Simulation summary

the reaction HCOOH* → COOH* + H* on Mo(321) precovered with 5.4 I per nm², 1.11 nm² cell / harmonic transition-state theory on RPBE//rev-vdW-DF2 (remark: the layer rearranges into a higher form than its reference, and a lower one may exist; no saddle, as the path falls straight to the products) / log10 of the reverse rate coefficient in s⁻¹ per surface site at 300 °C, for unit coverages of the reacting species 6.5
the reaction TaH(NH2)Cp2* → TaHCp2(NH)* + H* on N-terminated ε-TaN(10-11) / harmonic transition-state theory on r²SCAN+rVV10//rev-vdW-DF2 (remark: the same calculation in rev-vdW-DF2 missed its lab check on barriers) / log10 of the reverse rate coefficient in s⁻¹ per surface site at 300 °C, for unit coverages of the reacting species -4.3
reaction Ir(C2H4)2(Cp)* → Ir(cyclo[CCHCHCHCH])(C2H4)2* + H* on Al/Ir-terminated IrAl(110) / harmonic transition-state theory on r²SCAN+rVV10//rev-vdW-DF2 (remark: the same calculation in rev-vdW-DF2 missed its lab check on barriers; an adsorbate's ring lies on the surface, and has nearly left its metal) / log10 of the reverse rate coefficient in s⁻¹ per surface site at 300 °C, for unit coverages of the reacting species -7.6
reaction Rh(Me-amd)(CO)* → Rh(Me-amd)* + CO* on Si-terminated MnP-type RhSi(011) (axes b < a < c) precovered with 15.2 Si per nm², 1.58 nm² cell, Me-amd: N,N'-dimethylacetamidinate / harmonic transition-state theory on optB88-vdW//rev-vdW-DF2 (remark: the same calculation in rev-vdW-DF2 missed its lab check on clean surfaces' barriers; the surface itself rearranges; the barrier may be far too high, as the path may not begin at the reactant's lowest pose) / log10 of the reverse rate coefficient in s⁻¹ per surface site at 300 °C, for unit coverages of the reacting species 10.6
reaction Ni(tmeda)Cl2* → Ni(CH3N(CH2)CH2CH2N(CH3)CH3)Cl2* + H* on Al/Ni-terminated NiAl(110), tmeda: tetramethylethylenediamine / harmonic transition-state theory on optB88-vdW//rev-vdW-DF2 (remark: the same calculation in rev-vdW-DF2 missed its lab check on barriers; the barrier may be too low, as DFT didn't follow the whole path) / log10 of the reverse rate coefficient in s⁻¹ per surface site at 300 °C, for unit coverages of the reacting species -2.1
reaction ScCp2Cl* + Si* → ScCp2* + SiCl* on Sc/Si-terminated ScSi(010) (axes c < a < b) / harmonic transition-state theory on optB88-vdW//rev-vdW-DF2 (remark: the same calculation in rev-vdW-DF2 missed its lab check on barriers; a bond is so stretched that an adsorbate may be little more than its pieces; no saddle, and the path may rise further) / log10 of the reverse rate coefficient in s⁻¹ per surface site at 300 °C, for unit coverages of the reacting species -0.3
the reaction Ru(C2H5)Cp(CO)2* + H* → RuCp(CO)2* + C2H6* on Ru(10-15) / harmonic transition-state theory on RPBE//rev-vdW-DF2 (remark: an adsorbate's ring lies on the surface, and has nearly left its metal; a much lower path may exist) / log10 of the reverse rate coefficient in s⁻¹ per surface site at 300 °C, for unit coverages of the reacting species -15.1
the reaction SiH2I2* → SiHI2* + H* on Si-terminated tetragonal MoSi2(112) precovered with 1.8 C6H6 per nm², 1.65 nm² cell / harmonic transition-state theory on r²SCAN+rVV10//rev-vdW-DF2 (remark: the same calculation in rev-vdW-DF2 missed its lab check on clean surfaces' barriers; an adsorbed state may be short-lived) / log10 of the reverse rate coefficient in s⁻¹ per surface site at 300 °C, for unit coverages of the reacting species 1.5
reaction Hf(cyclo[C(CH2)CHCHCHCH])(MeCp)* → Hf(MeCp)* + cyclo[C(CH2)CHCHCHCH]* on Hf/N-terminated HfN(100) / harmonic transition-state theory on optB88-vdW//rev-vdW-DF2 (remark: the same calculation in rev-vdW-DF2 missed its lab check on barriers; the barrier may be far too high, as the path may not begin at the reactant's lowest pose; DFT didn't follow the whole path) / log10 of the reverse rate coefficient in s⁻¹ per surface site at 300 °C, for unit coverages of the reacting species 6.0
the reaction Co(iPr-dad)2* → Co(iPr-dad)* + iPr-dad* on Co/Si-terminated CoSi(100) precovered with 15.4 Si per nm², 1.56 nm² cell, iPr-dad: 1,4-diisopropyl-1,4-diazabutadiene / harmonic transition-state theory on r²SCAN+rVV10//rev-vdW-DF2 (remark: the same calculation in rev-vdW-DF2 missed its lab check on clean surfaces' barriers; the surface itself rearranges; the layer rearranges into a higher form than its reference, and a lower one may exist; an adsorbed state may be short-lived; the barrier may be far too high, as the path may not begin at the reactant's lowest pose; the energy of spin polarization is rev-vdW-DF2's; the layer is metastable; only an estimate, as no saddle converged; the slab's lower magnetic state isn't used) / log10 of the reverse rate coefficient in s⁻¹ per surface site at 300 °C, for unit coverages of the reacting species -20.1
reaction Rh(C2H4)2(Cp)* + O* → Rh(C2H4)2* + cyclo[CH(O)CHCHCHCH]* on Rh(100) / harmonic transition-state theory on RPBE//rev-vdW-DF2 (remark: the saddle is only one stage's, and another may be higher; DFT didn't follow the whole path) / log10 of the reverse rate coefficient in s⁻¹ per surface site at 300 °C, for unit coverages of the reacting species -6.0
reaction SiH3Cl* → SiH2Cl* + H* on Ru/Si-terminated CsCl-type RuSi(110) with 6.2 CO per nm² preadsorbed, simulation cell of 0.97 nm² in the surface plane / harmonic transition-state theory on r²SCAN+rVV10//rev-vdW-DF2 (remark: the same calculation in rev-vdW-DF2 missed its lab check on clean surfaces' barriers) / log10 of the reverse rate coefficient in s⁻¹ per surface site at 300 °C, for unit coverages of the reacting species 3.5 / log10 of the reactive sticking coefficient at 300 °C, neglecting site blocking by the layer 0.0
the reaction Al(CH3)* → Al* + CH3* on Al/Rh-terminated RhAl(110) precovered with 4.0 Cl per nm², 1.01 nm² cell / harmonic transition-state theory on rev-vdW-DF2 (remark: this method missed its lab check on clean surfaces' barriers; the layer rearranges into a higher form than its reference, and a lower one may exist; an adsorbed state may be short-lived; the barrier may be too high, as the path starts above the reactants' lowest state) / log10 of the reverse rate coefficient in s⁻¹ per surface site at 300 °C, for unit coverages of the reacting species 9.8
surface step Si2H6* + Cl* → SiH3SiH2* + HCl* on the Si-terminated NbSi2(10-12) surface carrying 9.1 preadsorbed Cl per nm², simulation cell of 1.53 nm² in the surface plane / harmonic transition-state theory on rev-vdW-DF2 (remark: this method missed its lab check on clean surfaces' barriers; the surface itself rearranges; the layer rearranges into a lower form than its reference; the layer rearranges into a higher form than its reference, and a lower one may exist; an adsorbed state may be short-lived; the layer has a lower arrangement that the search missed; the barrier may be too high, as the path starts above the reactants' lowest state; the search may have missed a lower arrangement of the layer; may include a further rebuilding of the surface) / log10 of the reverse rate coefficient in s⁻¹ per surface site at 300 °C, for unit coverages of the reacting species 2.1
SiH2Cl2* → SiH2Cl* + Cl* on Si-terminated CoSi2(111) with 9.0 Cl nm⁻² preadsorbed, simulation cell of 1.12 nm² in the surface plane / harmonic transition-state theory on r²SCAN+rVV10//rev-vdW-DF2 (remark: the same calculation in rev-vdW-DF2 missed its lab check on clean surfaces' barriers; the surface itself rearranges; the layer rearranges into a higher form than its reference, and a lower one may exist; the barrier may be too high, as the path starts above the reactants' lowest state; may include a further rebuilding of the surface) / log10 of the reverse rate coefficient in s⁻¹ per surface site at 300 °C, for unit coverages of the reacting species -2.7
the reaction WO2Cl2* + AlH2* → AlH2Cl* + WO2Cl* on W(110) / harmonic transition-state theory on RPBE//rev-vdW-DF2 (remark: an earlier saddle may be higher) / log10 of the reverse rate coefficient in s⁻¹ per surface site at 300 °C, for unit coverages of the reacting species 1.9
Si3H8* → SiH3SiH2* + SiH3* on the Si/Ti-terminated C54-TiSi2(131) surface, indexed with a < b < c / harmonic transition-state theory on r²SCAN+rVV10//rev-vdW-DF2 (remark: the same calculation in rev-vdW-DF2 missed its lab check on barriers; an adsorbate has partly split; it probably has a faster way to split; only an estimate, as no saddle converged) / log10 of the reverse rate coefficient in s⁻¹ per surface site at 300 °C, for unit coverages of the reacting species -1.6
dissociation of adsorbed CO into adsorbed C and O atoms on the Al/Co-terminated CoAl(110) surface / harmonic transition-state theory on optB88-vdW//rev-vdW-DF2 (remark: the same calculation in rev-vdW-DF2 missed its lab check on barriers) / log10 of the reverse rate coefficient in s⁻¹ per surface site at 300 °C, for unit coverages of the reacting species -1.9
elementary step cyclo[CH(CH3)CH2CH2CH2CH2]* → cyclo[C(CH3)CH2CH2CH2CH2]* + H* on ZrSi2(021) with Si termination (lattice setting c < a < b) / harmonic transition-state theory on RPBE//rev-vdW-DF2 / log10 of the reverse rate coefficient in s⁻¹ per surface site at 300 °C, for unit coverages of the reacting species 3.1 / log10 of the reactive sticking coefficient at 300 °C -16.2
Co(tmeda)(CH3)Cl* + H* → Co(tmeda)Cl* + CH4* on the Co(0001) surface, tmeda: tetramethylethylenediamine / harmonic transition-state theory on RPBE//rev-vdW-DF2 (remark: a pose with a barely broken bond is lower; the barrier may be far too high, as the path may not begin at the reactant's lowest pose; only an estimate, as no saddle converged; further bonds break past the saddle) / log10 of the reverse rate coefficient in s⁻¹ per surface site at 300 °C, for unit coverages of the reacting species -12.6
formation of Mo(NH)(CO)4* and H* from Mo(NH2)(CO)4* on the Mo/N-terminated β-Mo2N(001) slab / harmonic transition-state theory on rev-vdW-DF2 (remark: this method missed its lab check on barriers; the barrier may be far too high, as the path may not begin at the reactant's lowest pose) / log10 of the reverse rate coefficient in s⁻¹ per surface site at 300 °C, for unit coverages of the reacting species 2.1
reaction Cu(P(CH3)3)(Cp)* → Cu(cyclo[CCHCHCHCH])(P(CH3)3)* + H* on Al/Cu-terminated θ-CuAl2(101) / harmonic transition-state theory on optB88-vdW//rev-vdW-DF2 (remark: the same calculation in rev-vdW-DF2 missed its lab check on barriers) / log10 of the reverse rate coefficient in s⁻¹ per surface site at 300 °C, for unit coverages of the reacting species 1.4 / log10 of the reactive sticking coefficient at 300 °C 0.0
the reaction SiH3Cl* → SiH3* + Cl* on Si-terminated IrSi(011) (axes b < a < c) precovered with 8.9 Cl per nm², 1.57 nm² cell / harmonic transition-state theory on RPBE//rev-vdW-DF2 (remark: the layer rearranges into a higher form than its reference, and a lower one may exist) / log10 of the reverse rate coefficient in s⁻¹ per surface site at 300 °C, for unit coverages of the reacting species -4.7 / log10 of the reactive sticking coefficient at 300 °C, neglecting site blocking by the layer -30.4
the reaction Al(N(CH3)2)2(Cp)* → Al(N(CH3)2)2* + (Cp)* on Al-terminated Ni2Al3(10-11) / harmonic transition-state theory on optB88-vdW//rev-vdW-DF2 (remark: the same calculation in rev-vdW-DF2 missed its lab check on barriers) / log10 of the reverse rate coefficient in s⁻¹ per surface site at 300 °C, for unit coverages of the reacting species 4.1 / log10 of the reactive sticking coefficient at 300 °C 0.0